Calculated properties

r2SCAN+rVV10 gives rearranged amorphous SiO2 with free OH groups after adsorption of 5.5 HCl/nm² (1.45 nm² surface cell) (remark: a rebuilt layer, which a real surface needn't reach; from a provisional projection; one patch of a glass that a learned potential made) a mean ICOHP per Cl-Si bond, added Cl with 1 Si neighbors of -8.14 eV and a mean Cl-Si bond order (ICOBI) for added Cl bonded to 1 Si of 0.91. r2SCAN+rVV10 gives initially bare Si(100), with buckled dimers (p(2×2)), after adsorbing 0.8 HCl per nm² (1.18 nm² cell) (remark: from a provisional projection) a mean ICOHP per Cl-Si bond, added Cl with 1 Si neighbors of -6.95 eV and a mean Cl-Si bond order (ICOBI) for added Cl bonded to 1 Si of 0.88. r2SCAN+rVV10 predicts that rearranged NH2/NH-terminated amorphous Si3N4 after adsorption of 6.9 HCl/nm² (1.16 nm² surface cell) (remark: a rebuilt layer, which a real surface needn't reach; from a provisional projection; one patch of a glass that a learned potential made) has a mean ICOHP per Cl-Si bond, added Cl with 1 Si neighbors of -7.41 eV and a mean Cl-Si bond order (ICOBI) for added Cl bonded to 1 Si of 0.84.